DFT results

| Compound | Case | Functional | Remark | Potential energy change ΔE_pot from the resting slab and far-off projectile [eV] |
|---|---|---|---|---|
| clean Si(100)-p(2×2) (buckled dimers) + 10.2 Cl/nm² | one impact of a neutral 15 eV Ar atom, incident along the normal, aimed at a point 0.1 Å from the highest atom, which is Cl, on a line that passes 0.10 Å from Cl 1.0 Å above the top and 1.68 Å from Si at the top, slab at 0 K, at the moment of the greatest force on the projectile | r2SCAN meta-GGA | not checked against measurements; one trajectory, not a mean | 7.40 |
| (100) face of Si₀.₅Ge₀.₅ with a dimer reconstruction of 2×1 periodicity and one chemisorbed chlorine per dimer atom | one impact of a neutral 25 eV Ne atom, incident along the normal, aimed at a point 0.1 Å from the highest Si atom, on a line that passes 0.64 Å from Cl 1.9 Å above the top and 0.10 Å from Si at the top, slab at 0 K, at the moment of the greatest force on the projectile | r2SCAN meta-GGA | not checked against measurements; one trajectory, not a mean | 13.34 |
| freely suspended single-layer graphene | one impact of a neutral 15 eV Ar atom, incident along the normal, on a line that passes 1.10 Å from C at the top and 1.11 Å from C at the top, slab at 0 K, at the moment of the greatest force on the projectile | PBEsol on r2SCAN geometries | not checked against measurements; one trajectory, not a mean | 8.54 |